DFT results

## single Cu adatom on Cu(111) with 25% of the surface-layer atoms replaced by Mo
transition-state theory on RPBE with PBEsol's prefactor results
remark: not checked against measurements; the added element's arrangement is assumed
rate per path of hopping in the easiest direction (25 °C): 1.5e+10 s⁻¹
rate per path of hopping in the easiest direction (100 °C): 4.2e+10 s⁻¹

## single Mo adatom on Ge-substituted Ru(0001) (Ge in 1/4 of the top layer)
transition-state theory on RPBE with PBEsol's prefactor results
remark: not checked against measurements; the added element's arrangement is assumed
rate per path of hopping in the easiest direction (25 °C): 790 s⁻¹
rate per path of hopping in the easiest direction (100 °C): 66000 s⁻¹
rate per path of hopping in the easiest direction (250 °C): 1e+07 s⁻¹
rate per path of hopping in the easiest direction (400 °C): 1.7e+08 s⁻¹

## single W adatom on W(110) with 25% of the surface-layer atoms replaced by Ta
transition-state theory on RPBE with r2SCAN+rVV10's prefactor results
remark: not checked against measurements; the added element's arrangement is assumed
rate per path of hopping in the easiest direction (25 °C): 2.7e-14 s⁻¹
rate per path of hopping in the easiest direction (100 °C): 4.3e-09 s⁻¹
rate per path of hopping in the easiest direction (250 °C): 0.0037 s⁻¹
rate per path of hopping in the easiest direction (400 °C): 7.2 s⁻¹

## single Rh adatom on Rh(111) with 25% of the surface-layer atoms replaced by Co
transition-state theory on PBEsol results
remark: not checked against measurements; the program warned about an electronic state; the added element's arrangement is assumed
rate per path of hopping in the easiest direction (25 °C): 38000 s⁻¹
rate per path of hopping in the easiest direction (100 °C): 1.4e+06 s⁻¹
rate per path of hopping in the easiest direction (250 °C): 8.5e+07 s⁻¹
rate per path of hopping in the easiest direction (400 °C): 8.2e+08 s⁻¹